compound; symmetry; case; method; remark; result
tetragonal GaAgSiSe₄; No. 82; Sr incorporated on the Ag sublattice; HSE; -; "ε(1+/1-) − Ev 2.12 eV; Ec − ε(1+/1-) 0.52 eV"
tetragonal perovskite barium titanate; -; missing O atom, site 1b at 0.5 0.5 0.04; HSE; "further charges may be stable; By its imaginary polar vibration the perfect crystal would distort at 0 K, and these numbers are for the undistorted form"; "ε(2+/1+) − Ev 3.07 eV; Ec − ε(2+/1+) 0.28 eV"
cubic thulium titanate; No. 227; H interstitial; HSE; "further charges may be stable; 4f levels left out"; "ε(1+/1-) − Ev 3.51 eV; Ec − ε(1+/1-) 0.90 eV"
tetragonal terbium phosphate; -; missing Tb atom; r²SCAN with HSE06 band edges; 4f levels left out; "ε(2-/3-) − Ev 2.57 eV; Ec − ε(2-/3-) 5.31 eV"
wurtzite AlN; P63mc; B on Al's site; HSE; -; "ε(1+/0) − Ev 0.54 eV; Ec − ε(1+/0) 5.06 eV"
rhombohedral ZnCd₄S₅; No. 160; S antisite on the Cd site, site 3a at 0 0 0.2; r²SCAN with HSE06 band edges; -; "ε(1-/2-) − Ev 1.96 eV; Ec − ε(1-/2-) 0.24 eV"
trigonal Zn₂SrBaO₂Se₂; No. 156; missing Se atom, site 1a at 0 0 0.7; r²SCAN with HSE06 band edges; -; "ε(2+/0) − Ev 1.79 eV; Ec − ε(2+/0) 1.34 eV; ε(0/1-) − Ev 2.98 eV; Ec − ε(0/1-) 0.16 eV"
tetragonal ZnNaP; No. 129; Mg incorporated on the Na sublattice; r²SCAN with HSE06 band edges; -; "ε(1+/0) − Ev 1.75 eV; Ec − ε(1+/0) 0.02 eV"
monoclinic HZO; No. 7; La incorporated on the Zr sublattice, an ordered alloy; r²SCAN; "the host may rearrange around La_Zr(+1); the host may rearrange around La_Zr(+2)"; ε(2+/1+) − Ev -0.13 eV
orthorhombic LiB₁₃C₂; No. 74; H interstitial; DD-RSH-CAM; -; "ε(1+/1-) − Ev 1.39 eV; Ec − ε(1+/1-) 2.24 eV"
2H-tungsten diselenide; -; Ta incorporated on the W sublattice paired with a missing W atom; HSE; -; "ε(0/1-) − Ev 0.33 eV; Ec − ε(0/1-) 1.11 eV; ε(1-/2-) − Ev 0.87 eV; Ec − ε(1-/2-) 0.58 eV"
monoclinic Sr₃Si₂As₄; No. 15; missing As atom, site 8f at 0.24 0.43 0.25; r²SCAN+rVV10 with HSE06 band edges; further charges may be stable; "ε(1+/0) − Ev 1.47 eV; Ec − ε(1+/0) 0.03 eV"
LiAlTe2; I-42d; Al on Li's site; HSE; further charges may be stable; "ε(2+/0) − Ev 1.73 eV; Ec − ε(2+/0) 1.35 eV; ε(0/2-) − Ev 2.98 eV; Ec − ε(0/2-) 0.10 eV"
cubic indium oxide; -; C incorporated on the O sublattice paired with Sn incorporated on the In sublattice; PBE0; -; ε(2+/0) − Ev 2.71 eV
orthorhombic HfInCuS₄; No. 74; F incorporated on the S sublattice, site 8h at 0 0.01 0.25; HSE; further charges may be stable; "ε(1+/0) − Ev 1.29 eV; Ec − ε(1+/0) 0.01 eV"
monoclinic hafnium oxide; -; S incorporated on the O sublattice paired with a missing Hf atom; PBE0; "the host may rearrange around S_O–v_Hf(+4); S_O–v_Hf(0) can rearrange into a lower defect; S_O–v_Hf can rearrange into a lower defect"; ε(4+/0) − Ev 2.51 eV
zinc-blende gallium arsenide; No. 216; Sr incorporated on the Ga sublattice; r²SCAN with HSE06 band edges; -; "ε(0/1-) − Ev 0.50 eV; Ec − ε(0/1-) 0.85 eV"
orthorhombic MgBa₄Si₂N₆; No. 70; C incorporated on the N sublattice, site 16f at 0.12 0.51 0.12; HSE; -; "ε(1+/0) − Ev 0.22 eV; Ec − ε(1+/0) 2.34 eV; ε(0/1-) − Ev 1.09 eV; Ec − ε(0/1-) 1.46 eV"
alpha-Al2O3; R-3c; C on Al's site next to Ga on Al's site; r²SCAN; C_Al–Ga_Al(-1) has rearranged away from the named sites; ε(1+/1-) − Ev 3.92 eV
Na3As-type rubidium antimonide; -; H interstitial; HSE; -; "ε(1+/0) − Ev 0.63 eV; Ec − ε(1+/0) 0.02 eV"
Ge3Sb2O9; P63/m; interstitial H; HSE; -; "ε(1+/1-) − Ev 2.90 eV; Ec − ε(1+/1-) 1.57 eV"
tetragonal HgP₂; No. 96; missing Hg atom; r²SCAN with HSE06 band edges; further charges may be stable; "ε(0/1-) − Ev 0.03 eV; Ec − ε(0/1-) 1.78 eV; ε(1-/2-) − Ev 0.19 eV; Ec − ε(1-/2-) 1.62 eV"
MoSeS; P-3m1; Tm on Mo's site; HSE; "further charges may be stable; 4f levels left out"; "ε(0/1-) − Ev 0.21 eV; Ec − ε(0/1-) 1.09 eV"
Cu2HfTe3; C2/m; I on Te's site, site 4i at 0.42 0 0.64; HSE; -; "ε(1+/0) − Ev 0.49 eV; Ec − ε(1+/0) 0.06 eV"
zinc-blende cadmium telluride; -; missing Cd atom paired with a H interstitial; r²SCAN; -; ε(1+/1-) − Ev -0.03 eV
beta-gallium oxide; No. 12; S incorporated on the O sublattice paired with a Ga self-interstitial; PBE0; "S_O–Ga_i(+5) may not be converged; S_O–Ga_i(+3) may not be converged"; ε(5+/3+) − Ev 1.29 eV
beta-strontium cyanamide; -; S incorporated on the N sublattice; r²SCAN with HSE06 band edges; -; "ε(1+/1-) − Ev 2.57 eV; Ec − ε(1+/1-) 1.81 eV"
monoclinic In₂Ba₃P₄; No. 15; In antisite on the P site, site 8f at 0.12 0.33 0.03; DD-RSH-CAM; further charges may be stable; "ε(4+/1+) − Ev 0.27 eV; Ec − ε(4+/1+) 1.65 eV; ε(1+/0) − Ev 0.60 eV; Ec − ε(1+/0) 1.33 eV; ε(0/1-) − Ev 0.91 eV; Ec − ε(0/1-) 1.01 eV"
cubic Zn₃CdSe₄; No. 215; Li incorporated on the Zn sublattice; HSE; further charges may be stable; "ε(0/1-) − Ev 0.11 eV; Ec − ε(0/1-) 1.99 eV"
monoclinic Hf₃O₃N₂; No. 8; missing N atom, site 2a at 0.16 0 0.51; DD-RSH-CAM; further charges may be stable; "ε(1-/2-) − Ev 4.81 eV; Ec − ε(1-/2-) 0.42 eV; ε(2-/3-) − Ev 5.22 eV; Ec − ε(2-/3-) 0.01 eV"
monoclinic Zn₂TeS; No. 8; F incorporated on the S sublattice, site 2a at 0.92 0 0.28; HSE; -; "ε(1+/1-) − Ev 1.43 eV; Ec − ε(1+/1-) 0.67 eV"
tetragonal SnAlCuSe₄; No. 82; Sn antisite on the Al site; DD-RSH-CAM; -; "ε(1+/1-) − Ev 1.79 eV; Ec − ε(1+/1-) 0.19 eV"